DFT results

Al₅Ni₄Ta (P4/mmm, #123)
functional: HISS+SOC
theoretical bandgap energy: 0.00 eV

CuAuSc (Cmcm, #63)
functional: HSE03
theoretical bandgap energy: 0.00 eV

Sc₂SbAsO₆ (R3m, #160), (101̄0) in-plane biaxial strain of -0.8%
functional: DSH
theoretical bandgap energy: 6.19 eV

ScYO₄ (Cm, #8), (010) in-plane biaxial strain of +1%
functional: r²SCAN
theoretical bandgap energy: 4.06 eV